First-principles data

At the HSE level, Cu2ZnSnS4 [I-4] (-3% uniaxial strain along [001]) shows a calculated direct gap E_g,dir of 1.270 eV. According to LDA, Hf2 Ru1 Ta2 [#139] has a near-Fermi-level density of states (DOS, window half-width ≈ 0.2 eV) of 1.106 states/eV per atom. At the PET-OMat-S (machine-learned potential) level, Ge2 La2 Rh1 Ru1 [#115] shows a mean atomic volume of 22 Å³ per atom. According to HSE, Ga2 Hf2 O7 [#12] has a calculated direct gap E_g,dir of 4.555 eV and a hole effective mass (harmonic mean over directions) of 1.697 mₑ. At the GGA-PBEsol level, InGa2P2Sb [Imm2] (remark: doubtful: the gap is so narrow that the bands may be crossed or inverted) shows a calculated VBM–CBM gap of 0.1 eV. According to GGA-PBEsol, O5 Sc2 Se1 Sr3 [#123] (constrained to the Sr3Sc2O5Te lattice) (remark: without LO-TO splitting) has a highest-frequency Γ mode without LO–TO splitting of 715 1/cm. According to r²SCAN, In3 N1 P1 Sb1 [#1] has a density ρ of 5.810 g/cm³, an average nearest-neighbor distance of 2.358 Å and an average nearest-neighbor distance around Sb (CN = 4) of 2.794 Å. At the r²SCAN level, CaMgAsO4F [C2/c] (at 8 GPa) shows a largest Ca–ligand distance in the first coordination shell of 2.572 Å and a ΔV/V of -7.106 %. According to GGA-PBEsol, F2 Rb1 [#139] has a min. optical phonon freq. at Γ (imag. as negative) of 90.23 1/cm. At the r²SCAN+rVV10 level, ordered Sn0.5Si0.5O2 [#13] shows a CBM effective mass of 0.31 mₑ. According to GGA-PBEsol, AgAuAs2O4 [Pm] has a static dielectric constant ε_0 of 34. According to GGA-PBEsol, Co5 Ge4 Ni1 Pd2 [#42] has an aggregate compressional wave velocity V_P of 5.032 km s⁻¹, a v_t (polycrystal) of 2.055 km s⁻¹ and a θ_D from elastic constants of 297.4 K.